First-principles data

CCSD(T)-corrected RPA+rSE//r2SCAN+rVV10 run on PH3 adsorbed on H-terminated Si(100)-(2×1) with one H per dimer atom, molecularly adsorbed at 0.85 per nm² (remark: not checked against measurements) finished: energy of adsorption, negative when adsorption is favorable = -0.24 eV